Q: What does rev-vdW-DF2 give for Hf(N(CH3)2) adsorbed on Hf/N-terminated HfN(100) (remark: the program warned about an electronic state)?
A: The shortest bond from adsorbate Hf to surface N is 2.08 Å, the shortest bond from adsorbate Hf to surface Hf is 3.05 Å, the shortest bond from adsorbate N to surface Hf is 2.34 Å, the Hf-N bond length within the adsorbate is 2.19 Å and the C-N bond length within the adsorbate is 1.47 Å.